Q: What does r²SCAN give for TbScSe2 in C2/m, No. 12?
A: The incompressibility is 87 GPa.

Task: estimate the r²SCAN result for ZnTcO3 in Pca21 (temperature: 300) (remark: without scattering by spins).
Answer: r2SCAN-BTE phonon thermal conductivity at room temperature, maximised over all directions 3.82 W/m-K, Tr(κ_L)/3 of the isotopically pure material at room temperature (BTE, r2SCAN functional) 3.67 W/m-K, κ_ph,a (300 K, r2SCAN BTE) 3.53 W/m-K, lattice thermal conductivity along the b axis at room temperature (BTE, r2SCAN) 3.54 W/m-K and lattice contribution to the c-axis thermal conductivity at room temperature from Boltzmann transport theory at the r2SCAN level 3.82 W/m-K

Task: estimate the HSE06 result for Be2PdSe3 in P42/mmc.
Answer: theoretical lowest direct bandgap 2.29 eV and theoretical electronic band gap E_g with SOC included 1.70 eV

Q: What does r²SCAN+rVV10 give for the (10-14) surface of CsLaTe2 in R-3m?
A: The ionization energy is 4.59 eV.

Q: What does r²SCAN, from the optical spectrum give for NaCaSi4 in R-3m?
A: The intraband plasma energy ħω_p is 2.39 eV.

Q: What does HSE06 give for ZnAu2SiTe4 in I-4?
A: The theoretical band-gap energy is 0.64 eV.

Task: estimate the r²SCAN+rVV10 result for In2GaAlSiTe4 in P1.
Answer: shear modulus μ 21 GPa and elastic modulus (E) 52 GPa

Q: What does r²SCAN give for CaMo3O6 in Cm, No. 8?
A: The theoretical band-gap energy is 0.25 eV.

Q: What does r²SCAN with the gap of HSE06, with independent particles give for r-BN in R3m, No. 160?
A: The 193 nm k value of the film is 0.85 and the Re(ñ) of the film at 193 nm is 2.95.

Q: What does r²SCAN+D4 give for Bi2Ge4Se7 in R-3m, No. 166?
A: The incompressibility is 32 GPa.

Q: What does HSE06 give for Bi4Se5S in C2/m, No. 12?
A: The theoretical band-gap energy is 0.51 eV.

Q: What does r²SCAN, from the optical spectrum give for TiTa3N4 in Pm-3m, No. 221?
A: The intraband plasma energy ħω_p is 10.35 eV.

Task: estimate the PBEsol result for Sr4Pt5Cd in C2/m, No. 12.
Answer: net magnetization 0.00 μ_B/atom

Q: What does r²SCAN give for MgGa5O8 in P4332?
A: The density is 5.67 g/cc, the decomposition energy (negative if stable) is 105 meV atom⁻¹, the E_coh per atom is 4.85 eV per atom and the electronic density of states at the Fermi level N(E_F) is 0.08 per eV per atom.

Q: What does r²SCAN give for Ag2MgSnSe4 in Pc (temperature: 300)?
A: The r2SCAN-BTE phonon thermal conductivity at room temperature, maximised over all directions is 0.57 W/m-K, the Tr(κ_L)/3 of the isotopically pure material at room temperature (BTE, r2SCAN functional) is 0.51 W/m-K, the four-phonon scattering rate of heat-carrying phonons normalized to their total rate at room temperature (Boltzmann equation, r2SCAN functional) is 33.1 %, the MFP below which phonons contribute 50% of κ_lat at room temperature (r²SCAN, BTE) is 24.2 nm, the κ_ph,a (300 K, r2SCAN BTE) is 0.52 W/m-K and the lattice thermal conductivity along the b axis at room temperature (BTE, r2SCAN) is 0.45 W/m-K.

Task: estimate the PBE0 result for RaLuAcTiO6 in F-43m, No. 216 (remark: without LO-TO splitting).
Answer: highest Γ-point phonon frequency 786 1/cm